Crystal & Space group & System & Functional & Result \\
\hline
In$_2$Ga$_3$As$_4$Sb & R3m, No. 160 & - & DFT-HSE06 & atomic volume 26 Å³ per atom \\
Si$_2$Sb$_2$TeSe$_5$ & P1, No. 1 & at 1 GPa & DFT (LDA) & calculated E$_g$^dir 0.368 eV \\